Formula & Space group & System & Functional & Remark & Result \\
\hline
tetragonal Zn$_{2}$HgCdS$_{4}$ & No. 111 & - & r2SCAN & without LO-TO splitting & top optical phonon 306 cm-1 \\
rhombohedral Mg$_{4}$HgSTe$_{4}$ & No. 160 & - & SOGGA & - & mean electron mass 0.10 m_e \\
monoclinic ZrHf$_{2}$S$_{6}$ & No. 8 & - & PBEsol & - & calculated band gap 0.82 eV \\
Ti2HfCN2 & Imm2 & - & PBEsol & - & energy of formation -1.59 eV/atom \\
YLu2TaO7 & Cmcm & - & SevenNet-l3i5 (machine-learned potential) & - & volume 12.9 Å³/atom \\
Ba2CN2Br2 & C2/m & -1.5% biaxial strain in the (001) plane & r2SCAN & - & longest distance from Br to its first shell of neighbours 4.034 Å; strain normal to the (001) plane 2.416 % \\
monoclinic Mg$_{2}$SrBa$_{2}$P$_{4}$ & No. 12 & - & r2SCAN & - & density 3.727 g/cm³; mean distance to the nearest neighbour 2.713 Å; lattice constant a 16.46 Å; lattice constant b 4.500 Å; lattice constant c 6.898 Å; β of the conventional cell 111.2 ° \\
tetragonal MgNaAsO$_{4}$ & No. 82 & at 20 gigapascals & r2SCAN+D3(BJ)-ATM & - & volume 11.1 Å³/atom \\
tetragonal Co$_{3}$Ni$_{2}$Pt & No. 123 & - & PET-OMat-S (machine-learned potential) & without LO-TO splitting & top optical phonon 253 cm-1 \\
monoclinic Sn$_{5}$S$_{2}$SeTe$_{2}$ & No. 12 & keeping the Pb$_{5}$S$_{2}$SeTe$_{2}$ lattice & r2SCAN & - & mean distance to the nearest neighbour 2.959 Å; mean distance from the Sn site to its 6 nearest neighbours 3.128 Å \\
BiSb3SeTe5 & Cm & - & HISS & - & calculated band gap 0.52 eV \\
trigonal AlSiCN & No. 156 & -1.6% axial strain in the [11-20] direction & TASK & - & calculated smallest direct gap 5.654 eV \\